Computed values

formula & symmetry & case & functional & remark & result \\
\hline
free-standing 2H-MoSe$_{2}$ monolayer with Ta at the Mo site & - & - & rev-vdW-DF2 & depends on the cell's size; such values missed their lab check & (0/+) donor level above the valence band -0.25 eV; (0/+) donor level below the conduction band 1.74 eV; vacuum-aligned ε(+1/0) -5.78 eV \\
zincblende gallium monoarsenide & - & Cl on the As site & G₀W₀@r2SCAN + r2SCAN relaxation energies & spin-orbit coupling matters here, and is left out; not converged with the cell's size; not checked against measurements & (0/2+) transition level above the valence band 1.07 eV \\
substitutional Cr on the Hf site in freestanding 1T-HfSe$_{2}$ monolayer & - & - & r2SCAN+rVV10 & a shallow level, mostly set by the cell's size; depends on the cell's size; such values missed their lab check & (−/0) acceptor level above the valence band 0.18 eV; (−/0) acceptor level below the conduction band 0.77 eV; vacuum-aligned ε(0/-1) -5.71 eV \\
β-trisilicon tetranitride & P6$_{3}$/m & C on the Si site next to a vacant N site, in its lowest form at each charge & DD-r2SCAN & not checked against measurements & (0/+) donor level above the valence band 3.55 eV; pressure derivative of the (+1/0) level position above the valence-band maximum 2 meV/GPa; linear pressure coefficient of E$_{CBM}$ − ε(+1/0) 12 meV/GPa \\
low-density a-InGaZnO$_{4}$ (5.24 g/cm³) with interstitial O & - & at a site where it rests at charge 0 as a peroxide ion, with O bonded to Zn at 1.96 Å, Zn at 2.10 Å, In at 2.23 Å, and O bonded to Zn at 2.01 Å, In at 2.32 Å & DFT (r2SCAN) & a learned potential made the glass; not checked against measurements, and a related check on crystals missed; one site in one model & (2−/0) transition level above the valence band 0.70 eV \\
single S vacancy in a freestanding 1T-PtS$_{2}$ monolayer & - & - & r2SCAN+rVV10 + SOC & such values missed their lab check & (2−/−) double acceptor level above the valence band 2.73 eV; (2−/−) double acceptor level below the conduction band -0.72 eV; vacuum-aligned ε(-1/-2) -3.87 eV \\
vanadium on Mo's site beside a vacancy of Te in free-standing monolayer 2H-MoTe2 & - & - & hybrid DFT (HSE06) & such values missed their lab check & (−/0) acceptor level above the valence band 0.76 eV; (−/0) acceptor level below the conduction band 0.80 eV; vacuum-aligned ε(0/-1) -4.45 eV; (2−/−) double acceptor level above the valence band 1.41 eV; (2−/−) double acceptor level below the conduction band 0.16 eV; vacuum-aligned ε(-1/-2) -3.81 eV \\
yttrium aluminum garnet (Y$_{3}$Al$_{5}$O$_{12}$) & - & B on the Y site & DD-RSH-CAM & the host's gap may be too wide & (3+/4+) transition level above the valence band 0.32 eV; (3+/4+) transition level below the conduction band 7.77 eV; (+/3+) transition level above the valence band 1.26 eV; (+/3+) transition level below the conduction band 6.83 eV; (0/+) donor level above the valence band 2.49 eV; (0/+) donor level below the conduction band 5.60 eV \\
intralayer Ni interstitial in free-standing monolayer 1T-SnS$_{2}$ & - & - & r2SCAN+rVV10 + SOC & the same atoms are lower as another defect; a charge between them is left out, and may be lower; such values missed their lab check & (0/2+) transition level above the valence band 0.32 eV; (0/2+) transition level below the conduction band 1.63 eV; vacuum-aligned ε(+2/0) -6.79 eV \\
O2 on Se's site in free-standing monolayer GaSe & - & - & hybrid DFT (HSE06) & depends on the cell's size; the defect holds the carrier little better than the perfect sheet does; such values missed their lab check & (2−/−) double acceptor level above the valence band 3.33 eV; (2−/−) double acceptor level below the conduction band -0.48 eV; vacuum-aligned ε(-1/-2) -2.98 eV \\
Ga atom inserted into amorphous SiBCN containing 8% H & - & mean over cells' lowest sites & HSE06 on r2SCAN geometries & not checked against measurements; the glass is a bond-switching model; the guest binds to a flaw of the glass in some cells & (0/+) donor level above the valence band 2.04 eV \\
monoclinic hafnium(IV) oxide & P2$_{1}$/c & As on the O site, on the O site with 3 Hf neighbours at a mean 2.08 Å, net spin 1 μB at charge 0 and 0 μB at charge -1 & DD-r2SCAN & one charge is never the lowest (negative U) & (−/0) acceptor level above the valence band 3.94 eV; (−/0) acceptor level below the conduction band 2.64 eV \\
tetragonal rutile tin(IV) oxide & - & Se on the O site & G₀W₀@r2SCAN + r2SCAN relaxation energies & an unsure finite-size correction; the host's gap may be too narrow; not converged with the cell's size; not checked against measurements & (4+/6+) transition level above the valence band 0.63 eV \\
wurtzite aluminium nitride & - & Ca on the Al site & r2SCAN with HSE06 band edges + a polaron self-interaction correction & the host's gap may be too narrow; this method missed its lab check & (−/0) acceptor level above the valence band 1.43 eV; (−/0) acceptor level below the conduction band 4.17 eV \\
Se_Ge point defect in unsupported puckered 2D GeSe & - & - & r2SCAN+rVV10 + SOC & the same atoms are lower as another defect; such values missed their lab check & (0/+) donor level above the valence band -0.24 eV; (0/+) donor level below the conduction band 1.81 eV; vacuum-aligned ε(+1/0) -5.21 eV; (−/0) acceptor level above the valence band 0.74 eV; (−/0) acceptor level below the conduction band 0.82 eV; vacuum-aligned ε(0/-1) -4.23 eV \\
trigonal Te & P3121 & Sb on Te's site & HSE06 + a hydrogenic model with r2SCAN's band mass & an unsure finite-size correction; spin-orbit coupling matters here, and is left out; this method missed its lab check & (−/0) acceptor level above the valence band 0.00 eV; (−/0) acceptor level below the conduction band 0.72 eV \\
GeAsSe & Pnna & B interstitial & r2SCAN+rVV10 with HSE06 band edges & a lower state may be missing; the guest may have taken a host atom's site & (−/+) transition level above the valence band 1.44 eV; (−/+) transition level below the conduction band 0.83 eV \\
cubic strontium titanium trioxide & Pm$\bar{3}$m & Ni interstitial & hybrid DFT (HSE06) & a lower state may be missing; less sure for a partly filled d or f shell; the host's gap is unsure; this method missed its lab check & (+/2+) double donor level above the valence band 2.67 eV; (+/2+) double donor level below the conduction band 0.66 eV \\
2H-tungsten(IV) sulfide & - & Gd on the W site & G₀W₀@r2SCAN + r2SCAN+rVV10 relaxation energies & a charge may not be stable; a doubtful quasiparticle; not converged with the cell's size; not checked against measurements; 4f levels left out & (3−/2−) triple acceptor level above the valence band 1.60 eV \\
single H atom adsorbed on a suspended h-BN monolayer & - & - & hybrid DFT (HSE06) & such values missed their lab check & (0/+) donor level above the valence band 2.53 eV; vacuum-aligned ε(+1/0) -4.04 eV; (−/0) acceptor level above the valence band 2.98 eV; vacuum-aligned ε(0/-1) -3.59 eV \\
4H-carborundum & - & Ni on the Si site, in its lowest form at each charge & DFT (r2SCAN) & not checked against measurements & (−/0) acceptor level above the valence band 0.83 eV; pressure derivative of the (0/-1) level position above the valence-band maximum 7 meV/GPa; linear pressure coefficient of E$_{CBM}$ − ε(0/-1) -5 meV/GPa \\
monoclinic zirconium(IV) oxide & P2$_{1}$/c & Ta on the Zr site & hybrid DFT (HSE06) & spin-orbit coupling matters here, and is left out; less sure for a partly filled d or f shell; a lower state may be missing; the host's gap may be too narrow; this method missed its lab check & (0/+) donor level above the valence band 4.63 eV; (0/+) donor level below the conduction band 0.63 eV; (−/0) acceptor level above the valence band 5.02 eV; (−/0) acceptor level below the conduction band 0.25 eV \\
3R-moly disulfide & - & Na on the Mo site & DD-RSH-CAM & - & (−/0) acceptor level above the valence band 0.11 eV; (−/0) acceptor level below the conduction band 1.28 eV; (2−/−) double acceptor level above the valence band 0.76 eV; (2−/−) double acceptor level below the conduction band 0.62 eV \\
B1 magnesium monoxide & - & vanadium on the Mg site & G₀W₀@r2SCAN + r2SCAN relaxation energies & less sure for a partly filled d or f shell; an unsure finite-size correction; the host's gap may be too narrow; a doubtful quasiparticle; not converged with the cell's size; not checked against measurements & (2+/3+) triple donor level above the valence band 1.36 eV \\